wurtzite aluminum nitride [P6_3mc, #186], boron-for-aluminum substitution complexed with an yttrium-for-aluminum substitution, in its lowest form at each charge by hybrid DFT (HSE06) (remark: not checked against measurements) => ε(+1/0) − E_VBM at ΔV/V = -1.5% (hydrostatic) 0.835 eV, ε(+1/0) − E_VBM at ΔV/V = +1.5% (hydrostatic) 0.940 eV, (+1/0) charge transition level above the VBM at +2% biaxial strain in the (001) plane 0.673 eV, CTL (+1/0) from the valence band edge at -1% strain, [100] uniaxial loading, most favourable orientation 0.918 eV, CTL (+1/0) from the valence band edge at +1% strain, [100] uniaxial loading, most favourable orientation 0.844 eV
Si dangling bond back-bonded to three N atoms near the Si3N4/GaN(1-100) interface, 5.0 Å into the amorphous Si3N4 from interface 2 by hybrid DFT (HSE06) (remark: one site in one model; this method missed its lab check) => Hubbard U of the defect level, U_eff, with q = 0 as the middle charge state -0.18 eV